First-principles data

[r2SCAN+rVV10, from the Fermi surface] ErCoSi₂ [I4₁/amd]: ⟨ħω_p⟩ = 4.53 eV
[r2SCAN+rVV10, from the Fermi surface] La₃Ge₃Br₂ [C2/m]: ⟨ħω_p⟩ = 1.81 eV
[r2SCAN, from the Fermi surface] LaHCl [P4/nmm]: ⟨ħω_p⟩ = 2.10 eV
[r2SCAN+rVV10, from the Fermi surface] NaSr₂Sn₃ [Cmcm]: ⟨ħω_p⟩ = 2.20 eV
[r2SCAN, from the Fermi surface] LuZn₃ [Pnma]: ⟨ħω_p⟩ = 4.13 eV
[r2SCAN, from the Fermi surface] LaPtSi₃ [I4mm]: ⟨ħω_p⟩ = 4.51 eV
[PBEsol, from the Fermi surface] ScMoC₂ [P6₃/mmc]: ⟨ħω_p⟩ = 4.35 eV
[r2SCAN+rVV10, from the Fermi surface] Ba₃Ge₃I₂ [C2/m]: ⟨ħω_p⟩ = 1.83 eV